At the MACE-MPA-0 (machine-learned potential) level, Ti<sub>3</sub>InS<sub>6</sub> in R-3 shows a cell volume per atom of 23.0 Å^3/atom.
According to DFT (r2SCAN), Sr<sub>3</sub>LaNi<sub>8</sub> in R3m has a cell volume per atom of 16.5 Å^3/atom.
At the DFT-PBEsol level, In<sub>3</sub>S in R-3m shows a cell volume per atom of 24.5 Å^3/atom.
At the DFT-PBEsol level, HfMoSb4 in Cm shows a cell volume per atom of 22.4 Å^3/atom.